Computed values

orthorhombic Ca2MgTe2S (Immm) | SevenNet-0 (machine-learned potential) | elastic Debye temperature: 261.0 K